At the HSE06 level, HfCr4Al3 (P4/mmm) (on the lattice of TaCr4Al3) shows a net magnetic moment of 1.36 μB/atom.

At the optPBE-vdW level, Br1 Fe1 O2 (C2/m, No. 12) (using the FeO2I cell parameters) shows a net magnetic moment of 0.00 μB/atom.

According to HSE06, caesium hexafluoroosmate(V) (R-3m, No. 166) has a net magnetic moment of 0.38 μB/atom.

At the PBEsol+SOC level, CrCo3 (Pmmn) (remark: doubtful) shows a net magnetic moment of 0.29 μB/atom.

According to HSE03, Hf1 Ir2 Mn1 (Fm-3m, No. 225) has a net magnetic moment of 1.26 μB/atom.

According to LDA, YFO (R-3c, No. 167) has a net magnetic moment of 0.69 μB/atom.

According to rVV10, B2 CoFe has a net magnetic moment of 2.25 μB/atom. In the lab, it shows a saturation moment per atom of 2.5 μB (0 K).

At the PBEsol level, Cr3 Mn2 Ru1 Ta2 (Pmmm, No. 47) (using the Mn2V2Cr3Ru cell parameters) shows a net magnetic moment of 0.23 μB/atom.